Computed values

Dy2O3 in Ia-3, Ru on Dy's site, on the 8a site with 6 O neighbours at a mean 2.28 Å, with the pure elements as reservoirs
functional: HSE06
remark: a hybrid suits this metal reservoir poorly; the guest's 4f shell is frozen; not checked against measurements
energy of formation for net charge -3 with the electron chemical potential at the VBM: 21.96 eV

a-As₂Se₃, one HF molecule, diffusion bottleneck in a single cell, its center 2.24 Å from the closest atom of the guest-free glass, closest contact d(H–Se) = 2.04 Å
functional: r2SCAN+rVV10
remark: a learned potential made the glass; a lower path may be missing
distance covered in the barrier-crossing hop: 3.3 angstrom
max. net displacement of a matrix atom in the diffusion jump: 1.1 angstrom
energy barrier for that single jump from its higher-energy side at coarser settings: 0.39 eV
energy barrier for that single jump from its lower-energy side at coarser settings: 0.51 eV

zinc-blende ZnS, Clᵢ
functional: DD-RSH-CAM
remark: a lower state may be missing; this method missed its lab check
highest thermodynamically stable charge state: 1 e
lowest stable charge state q: -1 e

cubic Y2O3 in Ia-3, Bi on Y's site, on the Y site with 6 O neighbours at a mean 2.28 Å, net spin 1 μB at charge -3 and 0 μB at charge -4
functional: HSE06
remark: one charge is never the lowest (negative U); it has rearranged away from the named sites; the same atoms are lower as another defect; such barriers missed their lab check, and real ones can be far lower
classical thermal barrier for electron capture from the 1D configuration-coordinate model, starting charge state -3: 0.09 eV
E_b (Marcus), electron capture, q = -3: 0.08 eV

surface-fluorinated monoclinic HfO₂(-111) (F areal density 18.3 nm⁻²), one impact of a neutral 75 eV Ar atom, perpendicular incidence, target point 0.1 Å from the highest Hf, line 0.54 Å from F lying 1.8 Å above the top and 0.10 Å from Hf lying at the top, substrate at 0 K, depth zero at the host's highest atom and negative above it
functional: r2SCAN molecular dynamics
remark: one trajectory, not a mean
kinetic energy (KE) of the bombarding particle after 20.7 fs: 24.91 eV
kinetic energy (KE) of the bombarding particle after 27.9 fs: 13.32 eV
kinetic energy (KE) of the bombarding particle after 50.5 fs: 16.76 eV
kinetic energy (KE) of the bombarding particle after 70.8 fs: 17.06 eV
kinetic energy (KE) of the bombarding particle after 92.3 fs: 17.05 eV
kinetic energy (KE) of the bombarding particle after 113.7 fs: 17.10 eV

cobalt disilicide in Fm-3m, cubic, chlorine atoms randomly occupying cobalt lattice sites, Co-site fraction 36%, overall site fraction 12.1/100
functional: PBEsol
remark: the lattice partly rebuilt itself on relaxing; a cell changed shape, which a film might not allow; not fully relaxed
ρ_calc: 3.94 g/cm³
ΔV/V_0 vs. the defect-free crystal with equal site count (uncertainty ≥ 0.5 percentage points): 19.8 %

hydroxylated wurtzite ZnO(10-10) bearing terminal OH, bridging OH and H₂O at 3.0, 3.0 and 3.0 per nm² respectively, C atom (in C4H10AlO; bonded to 3 H and C; one of 2 alike) of the adsorbed product of the step O-H* + AlMe2(OiPr) → O-AlMe(OiPr)* + CH4, adsorbate coverage of 0.75 per nm²
functional: PBEsol ΔSCF on r2SCAN+rVV10 geometries
remark: its lab check passed, but had no case like this; the product may have lower forms
binding energy E_b of the carbon 1s level with respect to the vacuum level of the surface without adsorbates (calibrated to one measured line): 289.27 eV

(110) facet of CuBr, reaction Cu* + Br* + Hacac(g) → Cu vacancy + Cu(acac)(g) + HBr(g) at a top Cu atom (originally bonded to 3 Br), 1.78 nm² supercell
functional: ωB97M-V//r2SCAN+rVV10
remark: r2SCAN+rVV10 missed its lab check on which materials etch; the whole slab distorted, so it may not be the real surface
energy change of the overall reaction per etched atom: 3.35 eV

4H-carborundum in P6₃mc, hexagonal, nearest-neighbor N_C–V_C pair, h and k C sites, moment 0 μB for q = +1 and 1 μB for q = 0, metastable structure for q = 0
functional: HSE06
remark: such barriers missed their lab check, and real ones can be far lower
E_b (Marcus), electron capture, q = +1: 0.03 eV
E_b,p (classical, CC diagram, q = 0 before capture): 1.58 eV
activation barrier for capture of a hole at charge 0, Marcus model: 0.95 eV

MoBr₄ on CH₃-precovered Mo(110) (7.1 CH₃/nm²), supercell area of 1.12 nm²
functional: optB88-vdW//rev-vdW-DF2
remark: the same calculation in rev-vdW-DF2 missed its lab check on clean surfaces; an adsorbed state may be short-lived; it may split as it lands
change in adsorbate binding energy from the clean surface (positive = weakened, negative = strengthened): 4.86 eV

Pd₃Be in Cmcm, orthorhombic, (110)-oriented single crystal, current direction [1-10], completely diffuse boundary scattering at the surfaces
functional: r2SCAN + a Boltzmann size-effect model
remark: not checked against measurements; its bulk resistivity comes from a calculation that missed its lab check
resistivity of a 5 nm wide square wire at 295 K: 31.1 μΩ·cm
resistivity of a 10 nm wide square wire at 295 K: 18.2 μΩ·cm
resistivity of a 20 nm wide square wire at 295 K: 11.6 μΩ·cm

adsorbate-free Ni(111) surface, ordered monolayer of the alkyne C8H6 (R-C≡CH → RCC* + ½ H2, R = phenyl), 4.81 × 10¹⁴ molecules/cm², 2 per cell
functional: BEEF-vdW on rev-vdW-DF2 geometries
remark: this kind of calculation missed its lab check; such changes were mostly too negative
WF shift vs. uncoated substrate: -1.25 eV

In-Zn-O in the amorphous phase (In:Zn at. ratio 1:5), O atom (bonded to 2 In and 2 Zn; 3.01 Å from the defect) at an O vacancy holding one H (charge -1; as H on metal; the missing O was bonded to 2 In and 2 Zn; nearest metals Zn at 1.8 Å, In at 2.3 Å, In at 2.4 Å, Zn at 2.7 Å and Zn at 3.6 Å)
functional: r²SCAN
remark: such values missed their lab check; a learned potential made the glass; it may ionize in a larger cell; metals trap two of the electrons, and in HSE06 such forms are almost never as stable as charge +1; the sign means little, as η is near 1
nuclear quadrupole coupling constant C_Q of ¹⁷O: 2.15 MHz
EFG asymmetry parameter η: 1

H/AlN(0001), with the reaction site excluded from the H coverage, reaction GeH4(g) + NH2* → NH(GeH3)* + H2(g) (exchange with a surface group; the two bonds swap partners) at a surface Al atom, H coverage of 3/4 monolayer, adjacent Al-H group, surface supercell of 1.00 nm²
functional: r2SCAN+rVV10
remark: the surface rearranged as it relaxed
TS distance between the Ge and N atoms that become bonded: 2.61 angstrom
TS distance between the two H atoms that become bonded: 0.85 angstrom
TS bond length of the Ge–H bond that is cleaved: 1.86 angstrom
TS bond length of the N–H bond that is cleaved: 1.66 angstrom
lower bound on the magnitude of the imaginary frequency at the transition state: 925 cm-1

zinc-blende Si₀.₅Ge₀.₅ in F-43m, cubic, Co_Si, an ordered alloy, charge 0, spin 1/2, about C3v symmetry, nucleus: Si with 4 Ge at 2.39 to 2.40 Å, 7.84 Å from the atom with the most spin, mean of 3 alike
functional: PBEsol on HSE06 geometries
remark: another electronic state than HSE06's; may be spin-contaminated
net spin within the atom's Voronoi cell: 0.008 electrons

gaseous SeO2F, name: fluorodioxoselenium
functional: binary-encounter-Bethe (BEB) theory on G0W0 levels//ωB97X-D3(BJ)
remark: not checked against measurements
total EI cross section (200 eV): 6.32 Å²
total EI cross section (500 eV): 4.00 Å²
total EI cross section (1000 eV): 2.50 Å²

CuCl2(001), reaction Cu* + Cl* + HNMe2(g) → Cu(NMe2)* + HCl(g) at a top Cu atom (originally bonded to 4 Cl), 1.67 nm² cell
functional: RPBE//r2SCAN+rVV10
remark: not checked against measurements; a lower magnetic state may exist; its electronic state is in doubt
ligand uptake energy (negative = exothermic): 1.31 eV

pristine NiAl(110), ordered monolayer of the phosphonic acid C12H27O3P (R-PO(OH)2 → RPO3H* + ½ H2, R = dodecyl), 4.33 × 10¹⁴ molecules/cm², 1 per cell
functional: optB88-vdW on rev-vdW-DF2 geometries
remark: not checked against measurements; noisy by about 0.05 eV
work function Φ of the uncoated substrate: 4.92 eV

second transition state in the aqueous cleavage of the Si-N bond of SiF2-NH in the ring SiF2NH(SiH2NH)3 (a cluster model of silicon nitride) by H3PO4, 3 further explicit waters, etchant at 1 mol/L, associative path; at this point: Si-N breaks
functional: ωB97M-V/SMD//B3LYP-D4
Si-N WBO (bond to leaving group): 0.14
net atomic charge of the silicon centre from intrinsic atomic orbitals: 1.97 e
IAO partial charge of the leaving nitrogen atom: -1.01 e

Sn on B's site beside O on N's site in free-standing monolayer h-BN
functional: rev-vdW-DF2
remark: such values missed their lab check
trap level E_t − E_v (0/-1): 4.28 eV
Fermi-level position of the 0/-1 charge-state transition, with the vacuum level as zero: -1.69 eV

beta-gallium sesquioxide, nearest-neighbor Fe_Ga–Zn_Ga pair, charge -1, spin 5/2, on the Ga site with 4 O at a mean 1.84 Å and the Ga site with 6 O at a mean 2.00 Å, about C1 symmetry, nucleus: O with 2 Ga at 1.84 to 1.94 Å and 1 Fe at 1.97 Å, 1.97 Å from the atom with the most spin
functional: HSE06
oxygen-17 hyperfine interaction tensor eigenvalue closest to zero: -9.14 MHz
oxygen-17 hyperfine interaction tensor eigenvalue with the middle absolute value: -11.6 MHz
oxygen-17 hyperfine interaction tensor eigenvalue farthest from zero: -17.9 MHz
core-polarisation term of the isotropic ¹⁷O HFCC: 3.35 MHz

amorphous InGaZnO4 with 6.9 OH per nm², surface Ga atom (bonded to 3 O, and to N of the adsorbate; 1.1 Å below the adsorbate-free surface's top heavy atom) beside intact adsorbed SiH2(NEt2)2, coverage 0.43 per nm²
functional: PBEsol ΔSCF on r2SCAN+rVV10 geometries
remark: its lab check passed, but had no case like this; one small patch, and a learned potential made the glass; the surface is metastable, as it has a lower form; its calibration, in a metal, may not carry over; at best metastable, as a reacted form is lower; a bond of the surface opens
binding energy E_b of the gallium 2p3/2 level with respect to the vacuum level of the surface without adsorbates (calibrated to one measured line): 1121.99 eV

wurtzite GaN in P63mc, Mn on Ga's site next to interstitial Be, charge +1, Cs symmetry, atom: the defect's Be, with 3 N, 3 Ga and 1 Mn as neighbours
functional: r²SCAN
highest single-atom vibrational wavenumber with all other atoms frozen: 765 cm-1
second-highest vibrational wavenumber from the single-atom partial Hessian (all other atoms frozen): 677 cm-1
lowest vibrational wavenumber from the single-atom partial Hessian (all other atoms frozen): 484 cm-1

Si(111) surface with each topmost Si atom capped by one CH₃, F atom (in ClF, which has no bond to the surface; bonded to Cl) of reacted ClF3 (split into ClF (with no bond to the surface), CH3F (with CH3 from the slab, with no bond to the surface) and F (on Si)), adsorbate coverage of 0.87 per nm²
functional: PBEsol ΔSCF on r2SCAN+rVV10 geometries
remark: not checked against measurements; other products may be lower; less sure, as electrons probably drifted into a level that the hole pulls down; a charge-transfer final state, so the main line may lie higher
core-level F 1s binding-energy shift relative to F bonded to Cl in gaseous ClF₃, a mean over 3 such atoms: -4.32 eV